Calculated properties

SevenNet-0 (machine-learned potential) predicts that Al$_{2}$MnV (P4/mmm, no. 123) (+3% biaxial strain in the (001) plane) has an energy relative to the unstrained cell of 4.792 meV/atom and a mean in-plane stress, positive in tension of 1.067 GPa.
LDA predicts that hexagonal La$_{2}$O$_{3}$ (P-3m1, no. 164) (+3.6% shear strain between [0001] and [1-100]) has an energy relative to the unstrained cell of 4.478 meV/atom and a shear stress of 2.562 GPa.
MACE-MPA-0 (machine-learned potential) predicts that ZnCa$_{4}$O$_{5}$ (I4, no. 79) (+0.5% biaxial strain in the (001) plane) has an energy relative to the unstrained cell of 0.465 meV/atom and a mean in-plane stress, positive in tension of 1.096 GPa.
PET-OMAD-S+D3(BJ) (machine-learned potential) gives Zn$_{5}$MgS$_{6}$ (C222, no. 21) (-2% uniaxial strain along [001]) an energy relative to the unstrained cell of 1.079 meV/atom and a uniaxial stress, positive in tension of -0.898 GPa.
GAM gives Cu3N (Pm-3m) (+5.4% shear strain between [001] and [110]) an energy relative to the unstrained cell of 1.836 meV/atom and a shear stress of 0.718 GPa.
GGA-PBEsol gives SiSn (P4$_{1}$22, no. 91) (+3.6% shear strain between [100] and [001]) an energy relative to the unstrained cell of 4.014 meV/atom and a shear stress of 1.399 GPa.
PET-OMat-S (machine-learned potential) predicts that Rh$_{4}$Cr$_{3}$ (I4/mmm, no. 139) (+1.5% biaxial strain in the (001) plane) has an energy relative to the unstrained cell of 5.636 meV/atom and a mean in-plane stress, positive in tension of 4.446 GPa.
MACE-MPA-0+D3(BJ) (machine-learned potential) gives Sr$_{3}$SiO (Pnma, no. 62) (+2.25% shear strain between [100] and [010]) an energy relative to the unstrained cell of 1.448 meV/atom and a shear stress of 0.831 GPa.
MACE-MPA-0 (machine-learned potential) predicts that WCrN$_{2}$ (Pmm2, no. 25) (-0.8% biaxial strain in the (001) plane) has an energy relative to the unstrained cell of 2.666 meV/atom and a mean in-plane stress, positive in tension of -5.972 GPa.
Stillinger-Weber (force field) gives Hg$_{3}$CdSTe$_{3}$ (Amm2, no. 38) (+2% biaxial strain in the (001) plane) an energy relative to the unstrained cell of 4.466 meV/atom and a mean in-plane stress, positive in tension of 1.117 GPa.
MACE-MPA-0 (machine-learned potential) predicts that AlInZn$_{3}$Se$_{6}$ (R3, no. 146) (+3% biaxial strain in the (0001) plane, other dimensions held) has an energy relative to the unstrained cell of 13.57 meV/atom and a mean in-plane stress, positive in tension of 2.590 GPa.
GGA-PBEsol gives Al$_{2}$In$_{3}$P$_{2}$Sb$_{3}$ (R3m, no. 160) (-1.2% uniaxial strain along [1-100]) an energy relative to the unstrained cell of 0.738 meV/atom and a uniaxial stress, positive in tension of -0.778 GPa.
r²SCAN gives PtAuAg2 (R-3m) (-2.4% uniaxial strain along [0001]) (remark: doubtful) an energy relative to the unstrained cell of 4.754 meV/atom.
GGA-PBEsol predicts that AlPt$_{7}$ (Fm-3m, no. 225) (+1% uniaxial strain along [111]) has an energy relative to the unstrained cell of 1.093 meV/atom and a uniaxial stress, positive in tension of 2.402 GPa.
GGA-PBEsol predicts that AlMg$_{2}$NaSeS$_{3}$ (Cm, no. 8) (+1% biaxial strain in the (010) plane) has an energy relative to the unstrained cell of 0.556 meV/atom and a mean in-plane stress, positive in tension of 0.447 GPa.
PET-MAD-S 1.6 (machine-learned potential) gives scheelite-type BaWO4 (I41/a) (+6.75% shear strain between [001] and [110]) an energy relative to the unstrained cell of 6.325 meV/atom and a shear stress of 1.774 GPa.
SevenNet-l3i5 (machine-learned potential) gives FeCoPt5 (R3m) (+1% uniaxial strain along [0001]) an energy relative to the unstrained cell of 0.795 meV/atom and a uniaxial stress, positive in tension of 1.764 GPa.
PET-MAD-S 1.6+D3(BJ) (machine-learned potential) predicts that BiAs$_{2}$Te$_{3}$ (P-3m1, no. 164) (+2.4% shear strain between [1-100] and [0001]) has an energy relative to the unstrained cell of 1.323 meV/atom and a shear stress of 0.624 GPa.
MACE-MPA-0 (machine-learned potential) predicts that NbRu2Al (P4/mmm) (-1.5% biaxial strain in the (100) plane) has an energy relative to the unstrained cell of 9.872 meV/atom and a mean in-plane stress, positive in tension of -7.065 GPa.
GGA-PBEsol predicts that In₃AlGaP₂As₃ (Pm) (-0.8% uniaxial strain along [001]) has an energy relative to the unstrained cell of 0.555 meV/atom and a uniaxial stress, positive in tension of -0.873 GPa.
SevenNet-l3i5 (machine-learned potential) gives NbCoCu4 (F-43m) (+1.5% biaxial strain in the (001) plane) an energy relative to the unstrained cell of 4.258 meV/atom and a mean in-plane stress, positive in tension of 3.483 GPa.
PET-OMat-S (machine-learned potential) gives stannite SnCdCu$_{2}$S$_{4}$ (I-42m, no. 121) (+1% uniaxial strain along [110], other dimensions held) an energy relative to the unstrained cell of 0.704 meV/atom and a uniaxial stress, positive in tension of 1.036 GPa.
r²SCAN+rVV10 gives Pt$_{2}$HfSe$_{5}$Te (P3m1, no. 156) (+1.5% biaxial strain in the (0001) plane, other dimensions held) an energy relative to the unstrained cell of 5.971 meV/atom and a mean in-plane stress, positive in tension of 2.595 GPa.
SevenNet-0 (machine-learned potential) gives W$_{2}$NiCoP$_{4}$ (P-3m1, no. 164) (+4.5% shear strain between [0001] and [1-100]) an energy relative to the unstrained cell of 7.646 meV/atom and a shear stress of 4.093 GPa.
MACE-MPA-0 (machine-learned potential) predicts that V$_{2}$LuLaO$_{8}$ (I-4m2, no. 119) (-0.8% biaxial strain in the (100) plane) has an energy relative to the unstrained cell of 1.708 meV/atom and a mean in-plane stress, positive in tension of -2.422 GPa.
PET-OMAD-S (machine-learned potential) predicts that Ta$_{5}$Ti$_{2}$ (I4/mmm, no. 139) (-1.2% biaxial strain in the (100) plane) has an energy relative to the unstrained cell of 1.689 meV/atom and a mean in-plane stress, positive in tension of -1.390 GPa.
r²SCAN predicts that In2O3 (C2/m) (+3% biaxial strain in the (001) plane) has an energy relative to the unstrained cell of 8.900 meV/atom and a mean in-plane stress, positive in tension of 3.530 GPa.
GGA-PBEsol predicts that In$_{7}$NAs$_{6}$ (R3m, no. 160) (+0.8% biaxial strain in the (0001) plane) has an energy relative to the unstrained cell of 1.109 meV/atom and a mean in-plane stress, positive in tension of 0.898 GPa.
GGA-PBEsol gives alpha-TeO2 (P41212) (+2% uniaxial strain along [001], other dimensions held) an energy relative to the unstrained cell of 1.864 meV/atom and a uniaxial stress, positive in tension of 2.187 GPa.
PET-OMat-S (machine-learned potential) predicts that Ni$_{4}$Co (I4/m, no. 87) (+1.5% shear strain between [110] and [001]) has an energy relative to the unstrained cell of 1.028 meV/atom and a shear stress of 2.046 GPa.
LDA gives antiperovskite SnBa$_{3}$O (Pm-3m, no. 221) (+3.6% biaxial strain in the (110) plane) an energy relative to the unstrained cell of 20.38 meV/atom and a mean in-plane stress, positive in tension of 3.029 GPa.
PET-MAD-S 1.6 (machine-learned potential) gives cubic TiS$_{2}$ (+1.12% shear strain between [001] and [110]) an energy relative to the unstrained cell of 0.324 meV/atom and a shear stress of 0.463 GPa.